DFT results

[DFT (r2SCAN)] Hf3Al3N(311) surface [Fd-3m]: specific surface energy = 1.96 J/m^2
[r2SCAN+rVV10] CaZnSe2 [Pmn21]: shear modulus G = 29 GPa, elastic modulus (E) = 72 GPa